Sn₃HfS₈ (space group C2/m, #12), ultrathin sheet, 1-layer-thick film | DFT (PBE) (remark: doubtful: it includes the strain energy of another functional's geometry) | formation energy: -0.6 eV/atom
hcp Au (space group P63/mmc) | DFT (PBE) (remark: doubtful) | density of states within about 0.2 eV of the Fermi level: 0.314 states/eV per atom
ZnMn(110) slab (space group Pm-3m, #221), 6.2 Å thin film | WC | calculated band gap: 0.0 eV
ReMoS₄ (space group Cm, #8), ultrathin sheet, 2 layers thick | PBE+D3(BJ) | cleavage energy: 0.6 J/m2
AlGaCu₂S₄ (space group I-4, #82), neutral missing Cu atom (site 1 of 2), in-plane strain: +2.25% biaxial, plane: (001), cell size: 32 atoms, μ_i = μ_i(pure element) | PBE+D3(BJ) (remark: doubtful: it includes the strain energy of another functional's geometry) | formation energy: 0.9 eV
Mo₂S₃Se (space group Pmm2, #25), neutral Se self-interstitial, vs. pure elements, 24 atoms/cell | r2SCAN+D3(BJ) | formation energy: 2.9 eV
CdPtHf₄(100) slab (space group C2/m, #12), 5.8 Å thin film | DFT (PBEsol) (remark: doubtful: it includes the strain energy of another functional's geometry) | surface energy: 2.7 J/m2
TiWGe2Si2 (space group F222) | PET-OMat-S (machine-learned potential) (remark: without LO-TO splitting) | highest zone-center phonon frequency: 394 cm-1
SnSi₃CGe₃ (space group Pmm2, #25), neutral Sn antisite on the Si site (next to 2 C), 32-atom supercell | DFT-LDA | density of states within about 0.4 eV of the Fermi level: 0.165 states/eV per atom
InAl5N6 (space group P3m1), neutral Al-on-In antisite, 48-atom cell, from the pure elements | PET-OMat-S+D3(BJ) (machine-learned potential) | formation energy: -3.8 eV
GeSiO₄ (space group Pmmm, #47) | DFT (PBEsol) | bulk modulus: 261 GPa
Ga₆In₆TeS₂Se₉ (space group P31m, #157) | PBE+D3(BJ) | formation energy: -0.5 eV/atom
K₂ClBr(11-20) slab (space group R-3m, #166), 6.9 Å thin film | DFT (PBE) | mean distance to the nearest neighbour: 3.179 Å | distance between the film's outermost nuclei: 4.763 Å | shortest distance between two atoms: 3.139 Å
TaNbN2 (space group P-6m2), (11-20) surface, 6.0 Å film | DFT (PBEsol) | density of states within about 0.2 eV of the Fermi level: 0.593 states/eV per atom
Si₂GeN₄ (space group P2₁/m, #11) | DFT (PBE) | shear modulus (Hill average): 103.3 GPa | Young's modulus (Hill average): 266.9 GPa | energy of mixing from Ge3N4 and Si3N4 in the P63/m structure: 8.689 meV/atom
Sc2InAl2N5 (space group R3m), neutral Al-on-In antisite, 40-atom cell, from the pure elements | DFT (PBEsol) | formation energy: -2.8 eV
AlGa₂As₂Sb (space group Pmn2₁, #31) | PET-OMAD-S (machine-learned potential) | bulk modulus: 59 GPa
PtSSe (space group P-3m1), Br substituting for S, 1 in 8 | PBE+D3(BJ) | density of states within about 0.4 eV of the Fermi level: 0.275 states/eV per atom
MoW₂S₃Se₃ (space group Cm, #8), ultrathin sheet, 2 layers thick | r2SCAN+rVV10 (remark: doubtful) | electron affinity: 3.7 eV
Cd₃ZnMg₂O₆ (space group Cm, #8) | SevenNet-0 (machine-learned potential) | bulk modulus: 104 GPa
TiS2 (space group P-3m1), sheet, 5 layers | PBE+D3(BJ) | work function: 5.8 eV
BC8 Sn | DFT (PBEsol) | lattice constant a: 7.930 Å | density: 6.326 g/cm³ | mean distance to the nearest neighbour: 2.842 Å | shortest distance between two atoms other than H: 2.842 Å; vs observed: Sn (white tin (β, body-centred tetragonal), I41/amd): density = 7.3 g/cm³
Ga3AlSb4 (space group Pmm2) | DFT-LDA | lattice constant a: 4.304 Å | lattice constant b: 8.609 Å | lattice constant c: 6.056 Å
LaCuGe (space group P63/mmc), (11-20) surface, 8.6 Å film | DFT (PBE) | work function: 3.1 eV
Au₂O₃ (space group Fdd2, #43), N-for-O substitution (2-fold site), 1 in every 18 substituted | HSE06@PBE | calculated widest gap near the Fermi level: 2.475 eV | calculated gap between filled and empty levels: 2.475 eV | net spin moment of the cell: 1 μB | largest spin moment on one atom: 0.313 μB
alpha-quartz SiO₂(0001) slab, 9.1 Å thin film | rigid-ion Morse (force field) | surface energy: 2.6 J/m2; vs observed: SiO2 (quartz, P3121): mean surface energy = 0.78 J/m² (powder)
Ga₃SbS₄ (space group I4/mmm, #139), neutral S antisite on the Ga site (site 1 of 2), 32-atom supercell | DFT (PBE) | mean outward shift of the defect site's first shell of neighbours: 0.159 Å | largest shift of a host atom: 0.316 Å
Hf₁₂AsS₂₀Se₃ (space group R3, #146) | r2SCAN+rVV10 | calculated widest gap near the Fermi level: 0.680 eV | calculated gap between filled and empty levels: 0.086 eV
Cd₂BeMg₂Te₅(11-20) slab (space group R3m, #160), 6.8 Å thin film | r2SCAN+rVV10 | ionization energy: 5.8 eV
Al₂Zn₃Pt₃ (space group Pm, #6), neutral missing Pt atom (site 2 of 3), vs. pure elements, 32 atoms/cell | r2SCAN meta-GGA | formation energy: 1.7 eV
MoSTe (space group R3m, #160), ultrathin sheet, 1-layer-thick film | r2SCAN+D3(BJ) | hole mass (harmonic mean over directions): 4.529 m_e
TiN (space group P6₃/mmc, #194), O-for-N substitution, 1 in every 18 substituted | DFT (PBE) | density of states within about 0.4 eV of the Fermi level: 0.385 states/eV per atom